First-principles data

formula & symmetry & system & lab value & theory & remark & result \\
\hline
Ni3In & P63/mmc & - & - & PBEsol & - & modulus of rigidity 63 GPa; elastic modulus (E) 169 GPa \\
Ca₂Rh₂Zn & Immm & - & - & r²SCAN & - & enthalpy of formation -0.49 eV atom⁻¹ \\
CaTi₂N₃(011̄1) & P3̄m1 & - & - & r²SCAN & - & surface formation energy 1.40 J/m² \\
Ag₁₆Cd₇Ge₈IrTe₈Se₂₄ & P1 & - & - & r2SCAN+rVV10 & the magnetic order is undecided & net magnetic moment μ 0.00 Bohr magnetons per atom \\
Ruddlesden–Popper Sr₃Ti₂O₇ & - & vanadium on the Ti site & - & r2SCAN, against HSE06's band edges & - & donor ionisation energy (E_C − E_D) 1.15 eV; acceptor level above the VBM 2.93 eV; deepest defect transition level, from the nearer of the VBM and CBM 1.15 eV \\
ZrTaN₃ & Pnma & Ga on the Zr site & - & r2SCAN, against HSE06's band edges & - & donor ionisation energy (E_C − E_D) 0.27 eV; acceptor level above the VBM 0.20 eV; deepest defect transition level, from the nearer of the VBM and CBM 0.20 eV \\
CsKGeS₂ & C2/m & - & - & r2SCAN+rVV10 & - & density ρ 3.06 g/cm³; ΔE vs. competing phases 141 meV/atom; crystal binding energy relative to isolated atoms 3.41 eV atom⁻¹ \\
Ni5Pd2 & Ibam & (112) surface & - & r²SCAN & - & surface formation energy 1.82 J/m² \\
ordered Sn₀.₅Ge₀.₅O₂ & Cmmm & - & - & TASK & - & computed E_gap 2.71 eV \\
ordered Mg₀.₅Hg₀.₅O & R3̄m & - & - & r²SCAN & - & enthalpy of formation -1.70 eV atom⁻¹ \\
BiSnO₂Br & I4mm & - & - & r2SCAN+rVV10 & with spin-orbit coupling & ΔE vs. competing phases 93 meV/atom \\
AlZr₃N₂ & P6₃/mmc & - & - & r²SCAN & - & volume 14.9 Å3/atom \\
Li₅Sr₂Pd₅ & Pmmm & - & - & MS2 & - & density ρ 5.75 g/cm³; DOS at E_F 0.28 per eV per atom \\
pirquitasite (silver zinc tin sulfide) & I4̄ & - & density 4.822 g/cm³ (pirquitasite, X-ray density, natural mineral) & r2SCAN+rVV10 & - & density ρ 4.85 g/cm³; ΔE vs. competing phases 8 meV/atom; crystal binding energy relative to isolated atoms 3.46 eV atom⁻¹ \\
Ta₄SiC₂ & Cmcm & dilute Cu dopant & - & r²SCAN & - & Cu solution enthalpy 0.06 eV; ΔH_sol(Cu) at saturation 0.25 eV; relaxation volume of the Cu solute -0.5 Å3; solution enthalpy difference (at saturation minus from the element) 0.19 eV \\
NbMo₄Si₃ & I4/mcm & - & - & r²SCAN & - & net magnetic moment μ 0.00 Bohr magnetons per atom \\